At the r²SCAN level, CaThB2O6 [R-3] shows a shear modulus of 43 GPa and a Young's modulus of 113 GPa. At the r²SCAN level, Pt2IrTi [P4/mmm] shows a net moment of 0.00 μB/atom.